Calculated properties

Crystal, Space group, Case, Theory, Remark, Result
hexagonal RbSnIO6, #182, p-type carriers, r²SCAN+SOC, "The holes are so heavy that they may hop rather than move in bands, which the calculation assumes", Seebeck coefficient at 900 K (doping 1e+18 per cm³) 858 μV/K; Seebeck coefficient at 900 K (doping 1e+19 per cm³) 660 μV/K; Seebeck coefficient at 900 K (doping 1e+20 per cm³) 462 μV/K; Seebeck coefficient at 900 K (doping 1e+21 per cm³) 264 μV/K
monoclinic Ta2O5, #5, electrons as charge carriers, r²SCAN+SOC, -, Seebeck coefficient at 900 K (doping 1e+18 per cm³) -757 μV/K; Seebeck coefficient at 900 K (doping 1e+19 per cm³) -559 μV/K; Seebeck coefficient at 900 K (doping 1e+20 per cm³) -363 μV/K; Seebeck coefficient at 900 K (doping 1e+21 per cm³) -182 μV/K
MgZr(SO4)3, R3c, electrons, r²SCAN+SOC, "The electrons are so heavy that they may hop rather than move in bands, which the calculation assumes", Seebeck coefficient at 900 K (doping 1e+18 per cm³) -784 μV/K; Seebeck coefficient at 900 K (doping 1e+19 per cm³) -585 μV/K; Seebeck coefficient at 900 K (doping 1e+20 per cm³) -386 μV/K; Seebeck coefficient at 900 K (doping 1e+21 per cm³) -185 μV/K
tetragonal LiUO2(AsO4)·4H2O, #85, electrons as charge carriers, r²SCAN+SOC, "The electrons are so heavy that they may hop rather than move in bands, which the calculation assumes", Seebeck coefficient at 900 K (doping 1e+18 per cm³) -909 μV/K; Seebeck coefficient at 900 K (doping 1e+19 per cm³) -710 μV/K; Seebeck coefficient at 900 K (doping 1e+20 per cm³) -512 μV/K; Seebeck coefficient at 900 K (doping 1e+21 per cm³) -313 μV/K
rhombohedral Mg3Ga2S6, #146, p-type carriers, HSE06+SOC, -, Seebeck coefficient at 900 K (doping 1e+18 per cm³) 744 μV/K; Seebeck coefficient at 900 K (doping 1e+19 per cm³) 546 μV/K; Seebeck coefficient at 900 K (doping 1e+20 per cm³) 348 μV/K; Seebeck coefficient at 900 K (doping 1e+21 per cm³) 147 μV/K
defect chalcopyrite CdGa2S4, -, electrons as charge carriers, r²SCAN+SOC, -, Seebeck coefficient at 900 K (doping 1e+18 per cm³) -457 μV/K; Seebeck coefficient at 900 K (doping 1e+19 per cm³) -264 μV/K; Seebeck coefficient at 900 K (doping 1e+20 per cm³) -105 μV/K
LaI3, Cmcm, holes, r²SCAN+SOC, -, Seebeck coefficient at 900 K (doping 1e+18 per cm³) 612 μV/K; Seebeck coefficient at 900 K (doping 1e+19 per cm³) 415 μV/K; Seebeck coefficient at 900 K (doping 1e+20 per cm³) 226 μV/K; Seebeck coefficient at 900 K (doping 1e+21 per cm³) 85 μV/K
orthorhombic HgZn3S4, #31, p-type carriers, HSE06+SOC, -, Seebeck coefficient at 900 K (doping 1e+18 per cm³) 710 μV/K; Seebeck coefficient at 900 K (doping 1e+19 per cm³) 512 μV/K; Seebeck coefficient at 900 K (doping 1e+20 per cm³) 318 μV/K; Seebeck coefficient at 900 K (doping 1e+21 per cm³) 147 μV/K
orthorhombic Hf3PN6, #36, p-type carriers, HSE06+SOC, -, Seebeck coefficient at 900 K (doping 1e+18 per cm³) 10 μV/K; Seebeck coefficient at 900 K (doping 1e+19 per cm³) 10 μV/K; Seebeck coefficient at 900 K (doping 1e+20 per cm³) 9 μV/K; Seebeck coefficient at 900 K (doping 1e+21 per cm³) -1 μV/K
orthorhombic SrCuScSe2S, #63, p-type carriers, HSE06+SOC, -, Seebeck coefficient at 900 K (doping 1e+18 per cm³) 637 μV/K; Seebeck coefficient at 900 K (doping 1e+19 per cm³) 441 μV/K; Seebeck coefficient at 900 K (doping 1e+20 per cm³) 256 μV/K; Seebeck coefficient at 900 K (doping 1e+21 per cm³) 118 μV/K
monoclinic ScP3O9, #9, electrons as charge carriers, r²SCAN+SOC, "The electrons are so heavy that they may hop rather than move in bands, which the calculation assumes", Seebeck coefficient at 900 K (doping 1e+18 per cm³) -827 μV/K; Seebeck coefficient at 900 K (doping 1e+19 per cm³) -629 μV/K; Seebeck coefficient at 900 K (doping 1e+20 per cm³) -430 μV/K; Seebeck coefficient at 900 K (doping 1e+21 per cm³) -232 μV/K
orthorhombic In2S3, #36, p-type carriers, r²SCAN+SOC, -, Seebeck coefficient at 900 K (doping 1e+18 per cm³) 797 μV/K; Seebeck coefficient at 900 K (doping 1e+19 per cm³) 598 μV/K; Seebeck coefficient at 900 K (doping 1e+20 per cm³) 400 μV/K; Seebeck coefficient at 900 K (doping 1e+21 per cm³) 201 μV/K